Calculated properties

| Compound | System | Theory | Remark | P_z(film center)/P_z(bulk) [%] |
|---|---|---|---|---|
| tetragonal (P4mm) PbTiO3(001) sandwiched between short-circuited Pt(001) electrodes | 17 cation planes thick, ending in PbO, fcc Pt strained to fit the film, single domain, with Ba in place of all the outermost cations at its top interface, polarized toward the top interface | r²SCAN+rVV10 | not checked against measurements; carriers spilled into the film in r2SCAN+rVV10, so barriers and fields reflect a pinned band edge, not the interface | 78 |